DFT results

formula & case & functional & remark & result \\
\hline
(Zn, La) co-substituted perovskite SrHfO$_{3}$ (1 Zn on Hf sites and 2 La on Sr sites per 8 formula units) & lowest-energy configuration found, zero stress, space group P1, pseudocubic axes with a ≤ b ≤ c & PBEsol on r2SCAN+rVV10 geometries & not checked against measurements & mean Born effective charge Z*$_{aa}$ of Sr 2.54 e; bb component of the Born effective charge tensor averaged over Sr sites 2.53 e; mean cc component of the Born effective charge tensor of Sr 2.60 e; mean Born effective charge Z*$_{aa}$ of La 3.85 e; bb component of the Born effective charge tensor averaged over La sites 4.35 e; mean cc component of the Born effective charge tensor of La 4.00 e \\
Al/Ta-substituted SrZrO$_{3}$ in the perovskite structure (1 Zr-site Al and 1 Zr-site Ta per 8 f.u.) & lowest-energy config. found, stress = 0, SG P$\bar{1}$, pseudocubic a ≤ b ≤ c & PBEsol on r2SCAN+rVV10 geometries & not checked against measurements & mean Born effective charge Z*$_{aa}$ of Sr 2.54 e; bb component of the Born effective charge tensor averaged over Sr sites 2.54 e; mean cc component of the Born effective charge tensor of Sr 2.52 e; mean Born effective charge Z*$_{aa}$ of Zr 5.83 e; bb component of the Born effective charge tensor averaged over Zr sites 5.84 e; mean cc component of the Born effective charge tensor of Zr 5.98 e \\
La/Na-substituted SrHfO$_{3}$ in the perovskite structure (1 Sr-site La and 1 Sr-site Na per 8 f.u.) & unstressed, most stable arrangement identified, Pm space group, pseudo-cubic notation with a ≤ b ≤ c & PBEsol on r2SCAN+rVV10 geometries & not checked against measurements & mean Born effective charge Z*$_{aa}$ of Sr 2.48 e; bb component of the Born effective charge tensor averaged over Sr sites 2.55 e; mean cc component of the Born effective charge tensor of Sr 2.48 e; mean Born effective charge Z*$_{aa}$ of La 3.94 e; bb component of the Born effective charge tensor averaged over La sites 3.82 e; mean cc component of the Born effective charge tensor of La 4.32 e \\